r2SCAN gives NiCu2In5Sn (P4/mbm, #127) (remark: −1.88 eV and −1.63 eV on other faces) an adsorption energy of HCOO by r2SCAN of -1.55 eV.